First-principles data

Q: What does transition-state theory on HSE06-D3(BJ)//r2SCAN+rVV10 give for the reaction O-H* + Ru(EtCp)2 → O-Ru(EtCp)* + EtCpH (Ru(EtCp)2 = bis(ethylcyclopentadienyl)ruthenium) at a full inhibitor layer of butyl(dimethylamino)dimethylsilane (bound by SiMe2(nBu)(NMe2) + H* → SiC6H15* + C2H7N; 2.1 per nm²) on amorphous SiO2 with 4.1 OH per nm² (1.45 nm² cell, gas at 10 Pa) (remark: not checked against measurements; one patch of a glass that a learned potential made; the separated products may be too high; the slab has a lower form; with estimated vibrations)?
A: The Arrhenius activation energy of the gaseous product's desorption step, 250 °C is 0.64 eV and the log10 of the rate coefficient for desorption of the gaseous product in s⁻¹ at 250 °C is 11.6.